Simulation summary

* monoclinic Ag2Au6Cu2Mn (C2/m, no. 12): vdW-DF2 (remark: doubtful: it includes the strain energy of another functional's geometry) MnAu8Cu2–MnAg8Cu2 mixing energy (C2/m endmembers as reference) -21.35 meV per atom